| formula | symmetry | system | functional | remark | result |
|---|---|---|---|---|---|
| ordered Sn0.5Si0.5O2 | I41/amd, No. 141 | substitutional Ta on the Sn site, x_Ta = 25% | SCAN | doubtful | total spin magnetic moment of the cell 0.333 μ_B; maximum atom-resolved spin moment 0.073 μ_B |
| Zr2HfCN2 | P-3m1, No. 164 | neutral N on the C site, relative to the pure elements, supercell of 24 atoms | GGA-PBEsol | - | energy of formation -1.94 eV |